According to r²SCAN, NbMoC₂ (P6₃/mmc) has a mass density of 8.23 g cm⁻³, a decomposition energy (negative if stable) of 112 meV atom⁻¹, a cohesion energy of 7.11 eV per atom and a N(EF) of 0.54 per eV per atom. At the r²SCAN level, Li₃(CN₂)(N₃) (Cmme) shows a mass density of 1.49 g cm⁻³, a decomposition energy (negative if stable) of 58 meV atom⁻¹ and a cohesion energy of 4.49 eV per atom. At the r²SCAN level, TiAl₂Si (I4/mmm) shows a mass density of 3.65 g cm⁻³, a decomposition energy (negative if stable) of 28 meV atom⁻¹, a cohesion energy of 4.54 eV per atom and a N(EF) of 0.44 per eV per atom. As measured, Y5Si3 (P63/mcm) has a density of 4.46 g/cm³ (Mn5Si3 type). At the r²SCAN+rVV10 level, Y₅Si₃ (P6₃/mcm) shows a mass density of 4.47 g cm⁻³, a decomposition energy (negative if stable) of -53 meV atom⁻¹, a cohesion energy of 5.32 eV per atom and a N(EF) of 0.51 per eV per atom. According to r²SCAN, Hg₂AuSbF₆ (R3̄) has a mass density of 8.80 g cm⁻³, a decomposition energy (negative if stable) of 49 meV atom⁻¹, a cohesion energy of 2.99 eV per atom and a N(EF) of 0.07 per eV per atom. According to r²SCAN+rVV10, Na4MgW3O12 (Cc) has a mass density of 5.17 g cm⁻³, a decomposition energy (negative if stable) of 38 meV atom⁻¹ and a cohesion energy of 5.71 eV per atom. At the r²SCAN+rVV10 level, Sr₂CaAg₂O₅ (Immm) shows a mass density of 5.85 g cm⁻³, a decomposition energy (negative if stable) of 67 meV atom⁻¹, a cohesion energy of 4.63 eV per atom and a N(EF) of 0.23 per eV per atom. When Nb3Pt (Pm-3n) is measured, the density is 11.5 g/cm³. According to r²SCAN, Nb₃Pt (Cm) has a mass density of 11.36 g cm⁻³, a decomposition energy (negative if stable) of 50 meV atom⁻¹, a cohesion energy of 6.65 eV per atom and a N(EF) of 0.81 per eV per atom. According to rev-vdW-DF2, Li₁₃Cu₄Cl₉ (Cmmm) has a mass density of 2.64 g cm⁻³ and a N(EF) of 0.10 per eV per atom. At the r²SCAN level, K₆Cu₂SnAs₄ (I222) shows a mass density of 3.26 g cm⁻³, a decomposition energy (negative if stable) of 78 meV atom⁻¹ and a cohesion energy of 2.55 eV per atom. At the r²SCAN level, KSnO₂F (Pmma) shows a mass density of 5.04 g cm⁻³ and a cohesion energy of 4.29 eV per atom. At the r²SCAN level, RhH2 (R-3m) shows a mass density of 8.38 g cm⁻³, a decomposition energy (negative if stable) of 66 meV atom⁻¹, a cohesion energy of 3.33 eV per atom and a N(EF) of 0.28 per eV per atom. According to r²SCAN+rVV10, LiScS2 (R-3m) has a mass density of 2.72 g cm⁻³, a decomposition energy (negative if stable) of -90 meV atom⁻¹ and a cohesion energy of 5.04 eV per atom. According to LDA, PdAu₂Cd (P4/mmm) has a mass density of 15.70 g cm⁻³ and a N(EF) of 0.19 per eV per atom. According to PBEsol, CuIn₂ (P4/mmm) has a mass density of 8.14 g cm⁻³ and a N(EF) of 0.30 per eV per atom. According to r²SCAN, scheelite-type NaBiW₂O₈ (I4̄) has a mass density of 7.61 g cm⁻³, a decomposition energy (negative if stable) of -11 meV atom⁻¹ and a cohesion energy of 5.66 eV per atom.